First-principles data

* Ti3Nb2Mo3 in Immm: DFT-r2SCAN plasma frequency 5.29 eV, rms Fermi velocity 3.72 ×10⁵ m/s, resistivity times mean free path 7.02 ×10⁻¹⁶ Ω m², lowest plasma frequency 4.85 eV, highest plasma frequency 6.04 eV, resistivity times mean free path along best axis 5.24 ×10⁻¹⁶ Ω m²
* trigonal Au₆La₂Zn in P-3m1, no. 164: DFT-r2SCAN mean interband ε2 from 800 to 2500 nm 38
* Co2FeGeO6 in R3: r2SCAN+U electron effective mass 17.00 m_e
* monoclinic CrSe₄Tl₅ in C2/m, no. 12: r2SCAN+rVV10 nearest neighbours (Cr–Se) 2.59 Å, nearest neighbours (Tl–Se) 2.92 Å
* tetragonal Au₄In₃MgSr₂ in P-4m2, no. 115: DFT-r2SCAN mean Bader charge (Sr) 1.45 e, mean Bader charge (Mg) 1.48 e, mean Bader charge (Au) -1.33 e, mean Bader charge (In) 0.31 e
* Na3NiRh3O8 in R-3m: r2SCAN+U magnetic moment 0.00 μB/atom
* monoclinic In₅Mg₄Pd₂ in P2/m, no. 10: DFT-r2SCAN volume 20.9 Å³/atom
* hexagonal Ge₃In₆La₇Pt₅ in P-6, no. 174: DFT-r2SCAN formation energy -1.04 eV/atom
* monoclinic F₂H₃K₃O₈S₂ in C2, no. 5: DFT-r2SCAN nearest neighbours (H–F) 1.00 Å, nearest neighbours (H–O) 1.01 Å, nearest neighbours (S–O) 1.46 Å, nearest neighbours (K–O) 2.66 Å, nearest neighbours (K–F) 2.73 Å
* orthorhombic Au₂Nb₂Pt in Immm, no. 71: DFT-r2SCAN elastic constant (C11) 317 GPa, elastic constant (C12) 175 GPa, elastic constant (C13) 105 GPa, elastic constant (C22) 318 GPa, elastic constant (C23) 161 GPa, elastic constant (C33) 334 GPa
* cubic Cl₆LiPRb₂ in Fm-3m, no. 225: r2SCAN+rVV10 nearest neighbours (P–Cl) 2.41 Å, nearest neighbours (Li–Cl) 2.54 Å, nearest neighbours (Rb–Cl) 3.50 Å
* monoclinic Ba₂S₃ in Cm, no. 8: r2SCAN+rVV10 theoretical least direct gap 2.24 eV
* monoclinic Mn₈ScZr₃ in Cm, no. 8: DFT-r2SCAN volume 16.7 Å³/atom
* tetragonal Al₄Cr₂Hf in I4/mmm, no. 139: DFT-r2SCAN absorption of a small sphere in water (400 to 700 nm) 10 μm²/μm³, absorption of a small sphere in water (700 to 1350 nm) 4.1 μm²/μm³
* rhombohedral F₆GeNi in R-3, no. 148: r2SCAN+U shifted to the HSE06 gap onset of direct absorption at 1 per μm 6.56 eV, theoretical onset above band gap 0.18 eV, onset of direct absorption at 10 per μm 7.95 eV, direct absorption at 589 nm 0.00 per μm, efficiency of an ideal solar cell 0.5 μm thick by direct absorption 0.0 %
* Y2InGa3 in Fmmm: DFT-r2SCAN states at the Fermi level 0.39 per eV per atom
* orthorhombic In₄PtSr in Cmcm, no. 63: DFT-r2SCAN bulk modulus 61 GPa
* orthorhombic Rh₅Ru₂V in Fmm2, no. 42: DFT-r2SCAN reflectance (450 nm) 73 %, reflectance (550 nm) 72 %, reflectance (633 nm) 72 %, reflectance (650 nm) 72 %
* MoFe4Cu in F-43m: DFT-r2SCAN shear modulus 104 GPa, Young's modulus 260 GPa, Poisson ratio 0.25, density 8.66 g/cm³, hydrostatic bulk modulus 174 GPa, universal anisotropy index 0.21
* Ag2Se in P212121: DFT-r2SCAN elastic constant (C44) 14.6 GPa, elastic constant (C55) 17.6 GPa, elastic constant (C66) 18.3 GPa
* triclinic C₁₅H₁₃N₅O in P-1, no. 2: r2SCAN+rVV10 distance to the next valence band 0.01 eV
* monoclinic Cl₆Cu₂HgRb₂ in C2/m, no. 12: r2SCAN+rVV10 electron effective mass 0.45 m_e
* trigonal Ba₆Cl₆F₁₂Mn₂Zn in P-3, no. 147: r2SCAN+U shifted to the HSE06 gap refractive index at long wavelengths 1.67, electronic permittivity 2.77, refractive index at 589 nm 1.68, birefringence at long wavelengths 0.003, birefringence at 589 nm 0.003, Abbe number 59
* hexagonal Ba₂Sb₃Sr₃ in P6₃/mcm, no. 193: r2SCAN+rVV10 mean Bader basin volume (Ba) 29.0 Å³, mean Bader basin volume (Sr) 26.0 Å³, mean Bader basin volume (Sb) 56.5 Å³